DFT results

At the r²SCAN+rVV10 level, rhombohedral CsK2Ag3P2 (cesium potassium silver phosphide) (space group R-3m) shows an electron density of states mass of 0.30 m_e, an effective density of conduction states at 300 K of 4.1e+18 per cm³, a distance to the next conduction band of 0.74 eV, a hole mass of 0.59 m_e, a hole density of states mass of 1.1 m_e and an effective density of valence states at 300 K of 3e+19 per cm³.

According to r2SCAN, tetragonal Ba2Ca2Cu3HgO8 (space group P4/mmm) has an electron density of states mass of 1.1 m_e, an effective density of conduction states at 300 K of 2.9e+19 per cm³, a distance to the next conduction band of its spin of 0.02 eV, a hole mass of 0.47 m_e, a hole density of states mass of 1.5 m_e and an effective density of valence states at 300 K of 4.6e+19 per cm³.

At the r2SCAN level, double perovskite Sr2YBiO6 shows an electron density of states mass of 0.68 m_e, an effective density of conduction states at 300 K of 1.4e+19 per cm³, a distance to the next conduction band of 0.00 eV, a hole mass of 5.9 m_e, a hole density of states mass of 12 m_e and an effective density of valence states at 300 K of 1e+21 per cm³.

At the r2SCAN level, monoclinic Nd2Ta2O7Cl2 (space group C2/m) shows an electron density of states mass of 5.2 m_e, an effective density of conduction states at 300 K of 2.9e+20 per cm³, a distance to the next conduction band of 0.24 eV, a hole mass of 2.7 m_e, a hole density of states mass of 5.3 m_e and an effective density of valence states at 300 K of 3e+20 per cm³.